According to HSE06+D3(BJ), HfPt4S4Se6 in Cm has a theoretical E_g of 0.95 eV.